Simulation summary

amorphous Si$_3$N$_4$ surface with 4.3 NH$_2$ and 4.3 NH groups per nm², as against an amorphous SiO$_2$ surface with 4.1 OH groups per nm², initial uptake of (cyclopentadienyl)tris(dimethylamido)hafnium with no inhibitor, precursor at 10 Pa
functional: transition-state theory on r2SCAN+rVV10 (no better than guessing on published processes)
remark: this method missed its lab check on sticking probabilities; first steps on ideal surfaces, not a film's selectivity; one patch of a glass that a learned potential made; the slab has a lower form; this approach missed its lab check on selectivity; uptake on Si3N4 may be too low
log10 of the uptake rate on Si3N4 over that on SiO2 (150 °C): -2.6
log10 of the uptake rate on Si3N4 over that on SiO2 (250 °C): -3.7
log10 of the uptake rate on Si3N4 over that on SiO2 (350 °C): -4.4